## bare (-111) surface of monoclinic ZrO$_2$, F atom (bonded to C, and to Zr of the surface; F-C 1.49 Å, F-surface Zr 2.51 Å) of intact adsorbed hexafluorobutadiene, areal coverage of 0.75 per square nanometer
r2SCAN ΔSCF on r2SCAN+rVV10 geometries results
remark: its lab check passed, but had no case like this; at best metastable, as a reacted form is lower
core-level F 1s binding energy (from the vacuum level of the adsorbate-free surface, calibrated to one measured line): 690.66 eV

## 0.25 ML O(fcc)/Ir(111)-(2×2), F atom (bonded to C, and to Ir of the surface) of intact adsorbed CF3, areal coverage of 0.98 per square nanometer
r2SCAN ΔSCF on r2SCAN+rVV10 geometries results
remark: its lab check passed, but had no case like this; a bond of the surface opens
core-level F 1s binding energy (from the Fermi level, calibrated to one measured line): 685.39 eV

## Si$_4$O$_5$N$_2$ on (001) silicon, added F atom (bonded to 1 Si at 1.60 Å; 0.3 Å into the amorphous Si4O5N2 from the interface) at a Si dangling bond (backed by three Si, a model of the Pb1 centre) with added F (charge 0; 0.4 Å into the Si from the interface) in a stack
HSE06 ΔSCF results
remark: atoms' shifts narrowly missed their lab check; one small model of the interface
core-level F 1s binding energy (from the valence band maximum of Si, calibrated to one measured line): 684.75 eV

## F/Si(100)-(2×1) (1 ML, one F per dimer atom), surface F atom (bonded to Si, and to Ta of the adsorbate; 0.1 Å above the adsorbate-free surface's top heavy atom) beside intact adsorbed TaCl5, areal coverage of 0.85 per square nanometer
PBEsol ΔSCF on r2SCAN+rVV10 geometries results
remark: its lab check passed, but had no case like this
core-level F 1s binding energy (from the vacuum level of the adsorbate-free surface, calibrated to one measured line): 692.50 eV

## bare h-La$_2$O$_3$(0001), F atom (in F4S; bonded to S; F-S 1.58 Å) of reacted SF6 (split into F4S (on La) and 2 × F (on La)), areal coverage of 0.83 per square nanometer
PBEsol ΔSCF on r2SCAN+rVV10 geometries results
remark: its lab check passed, but had no case like this; other products may be lower; a little less sure, as it converged slowly
core-level F 1s binding energy (from the vacuum level of the adsorbate-free surface, calibrated to one measured line): 692.63 eV

## clean (111) surface of copper, F atom (bonded to S; F-S 1.57 Å; one of 2 alike) of intact adsorbed SF4, areal coverage of 1.14 per square nanometer
r2SCAN ΔSCF on r2SCAN+rVV10 geometries results
remark: its lab check passed, but had no case like this
core-level F 1s binding energy (from the Fermi level, calibrated to one measured line): 686.51 eV

## hydroxylated monoclinic HfO2(-111), with 2.3 terminal OH, 2.3 bridging OH and 2.3 H2O per nm², F atom (bonded to Hf of the surface; accepting 2 H bonds from O) of reacted HF (split into F (on Hf) and H (on O)), coverage 0.76 per nm²
r2SCAN ΔSCF on r2SCAN+rVV10 geometries results
remark: its lab check passed, but had no case like this; other products may be lower
core-level F 1s binding energy (from the vacuum level of the adsorbate-free surface, calibrated to one measured line): 689.45 eV

## clean (0001) surface of β-Si$_3$N$_4$, F atom (bonded to Si; the lower in binding energy of 2 such) of intact adsorbed SiF4, areal coverage of 0.67 per square nanometer
r2SCAN ΔSCF on r2SCAN+rVV10 geometries results
remark: its lab check passed, but had no case like this; the surface is metastable, as it has a lower form; partly dissociated, with a bond stretched by over 18%; at best metastable, as a reacted form is lower
core-level F 1s binding energy (from the vacuum level of the adsorbate-free surface, calibrated to one measured line): 692.99 eV

## OH-terminated amorphous InGaZnO$_4$ (6.9 OH nm⁻²), F atom (in a molecule with no bond to the surface; bonded to Cl; accepting an H bond from O; one of 2 alike) of intact adsorbed ClF3, areal coverage of 0.86 per square nanometer
PBEsol ΔSCF on r2SCAN+rVV10 geometries results
remark: its lab check passed, but had no case like this; one small patch, and a learned potential made the glass; the surface is metastable, as it has a lower form; at best metastable, as a reacted form is lower; less sure, as electrons probably drifted into a level that the hole pulls down; a charge-transfer final state, so the main line may lie higher
core-level F 1s binding energy (from the vacuum level of the adsorbate-free surface, calibrated to one measured line): 690.40 eV

## hydroxylated rutile SnO$_2$(110) slab, 4.7 terminal OH and 4.7 μ-OH per nm², F atom (in F5W; bonded to W) of the adsorbed product of the step O-H* + WF6 → O-WF5* + HF, areal coverage of 0.78 per square nanometer
PBEsol ΔSCF on r2SCAN+rVV10 geometries results
remark: its lab check passed, but had no case like this; the product may have lower forms; less sure, as electrons probably drifted into a level that the hole pulls down
core-level F 1s binding energy (from the vacuum level of the adsorbate-free surface, calibrated to one measured line): 690.16 eV

## F/a-Al$_2$O$_3$ at 7.2 F atoms nm⁻², F atom (bonded to C; F-C 1.35 Å) of intact adsorbed hexafluorobutadiene, areal coverage of 0.90 per square nanometer
r2SCAN ΔSCF on r2SCAN+rVV10 geometries results
remark: its lab check passed, but had no case like this; one small patch, and a learned potential made the glass; the surface is metastable, as it has a lower form
core-level F 1s binding energy (from the vacuum level of the adsorbate-free surface, calibrated to one measured line): 693.87 eV

## bare MgO(100), F atom (bonded to C; F-C 1.37 Å; one of 3 alike) of intact adsorbed hexafluoroacetylacetone (enol), coverage 0.71 per nm²
PBEsol ΔSCF on r2SCAN+rVV10 geometries results
remark: its lab check passed, but had no case like this; at best metastable, as a reacted form is lower; a bond of the surface opens
core-level F 1s binding energy (from the vacuum level of the adsorbate-free surface, calibrated to one measured line): 692.16 eV

## Al$_2$O$_3$ on the As-terminated In$_{0.5}$Ga$_{0.5}$As(001) surface, added F atom (bonded to 1 Al at 1.70 Å; 0.9 Å into the amorphous Al2O3 from the interface) at an As dangling bond (backed by one As, one Ga and one In) with added F (charge -2; at the interface) in a stack
r2SCAN ΔSCF on HSE06 geometries results
remark: atoms' shifts narrowly missed their lab check; one small model of the interface; the alloy is an ordered stand-in; the passivant doesn't stay bonded at the defect; the defect has rebonded away from its first site
core-level F 1s binding energy (from the valence band maximum of In0.5Ga0.5As, calibrated to one measured line): 683.34 eV

## amorphous SiO$_2$ with surface densities of 2.1 OSi(CH3)3 and 2.1 OH per nm², F atom (in C2HF3O2; bonded to C; one of 3 alike) of reacted CF3COOH (turned into C3H4F3O2 (with CH3 from the slab, on Si)), areal coverage of 0.69 per square nanometer
HSE06 ΔSCF on r2SCAN+rVV10 geometries results
remark: its lab check passed, but had no case like this; one small patch, and a learned potential made the glass; the surface is metastable, as it has a lower form; other products may be lower
core-level F 1s binding energy (from the vacuum level of the adsorbate-free surface, calibrated to one measured line): 692.97 eV

## bare AlN(10-10), F atom (in F4Mo; bonded to Mo, and to Al of the surface; F-Mo 2.24 Å, F-surface Al 1.78 Å) of reacted MoF6 (split into F4Mo (on Al and N) and 2 × F (on Al)), coverage 1.08 per nm²
PBEsol ΔSCF on r2SCAN+rVV10 geometries results
remark: its lab check passed, but had no case like this; other products may be lower
core-level F 1s binding energy (from the vacuum level of the adsorbate-free surface, calibrated to one measured line): 690.37 eV

## fluorinated wurtzite ZnO(10-10) slab, 11.9 F per nm², F atom (in F5Mo; bonded to Mo; one of 3 alike) of reacted MoF6 (split into F5MoO (with O from the slab, on Zn) and F (on Zn)), areal coverage of 0.75 per square nanometer
r2SCAN ΔSCF on r2SCAN+rVV10 geometries results
remark: its lab check passed, but had no case like this; the surface is metastable, as it has a lower form; other products may be lower; less sure, as electrons probably drifted into a level that the hole pulls down
core-level F 1s binding energy (from the vacuum level of the adsorbate-free surface, calibrated to one measured line): 691.92 eV